[AM05] hexagonal Ti3CrMo2N6 in P-6, no. 174 (remark: doubtful: it includes the strain energy of another functional's geometry): formation energy = -1.17 eV per atom
[RPBE] L12 ZnPt3 in Pm-3m (remark: doubtful: it includes the strain energy of another functional's geometry): formation energy = -0.31 eV per atom
[DFT-PBEsol] ilmenite-type lithium niobate (remark: doubtful: it includes the strain energy of another functional's geometry): formation energy = -2.51 eV per atom [experiment: LiNbO3 (hexagonal, R3c): formation enthalpy -1365.2 kJ/mol (298 K)]
[DFT-PBE] Sc2TaNbO8 in C2: formation energy = -3.11 eV per atom